First-principles data

r2SCAN run on m-hafnium dioxide, Lu(Hf)-Ti(Hf) complex, charge -1 (remark: such values missed their lab check) finished: O 1s BE shift vs. defect-free bulk in the initial-state approximation (single atom 4.1 Å from the defect centre, higher-valued of 2 environments at this distance) = -0.30 eV